(111) face of silicon with F at a coverage of 7.8 nm⁻² substituting for Cl in an original termination of one Cl per outermost atom, recoil ejection of F from the surface, individual trajectory of fluorine recoiling perpendicularly outward from the very top of the slab, initial kinetic energy 6.741 eV, 1 F–Si bond to the surface, 0 K, 1.15 nm² cell; r2SCAN molecular dynamics; rise of the F (at 6.85 fs) 0.53 Å; rise of the F (at 15.34 fs) 1.06 Å; rise of the F (at 26.68 fs) 1.59 Å; rise of the F (at 39.22 fs) 2.03 Å; rise of the F (at 58.15 fs) 2.54 Å